Task: estimate the optPBE-vdW result for hexagonal calcium gold arsenide CaAuAs (No. 187).
Answer: calculated band gap 0.00 eV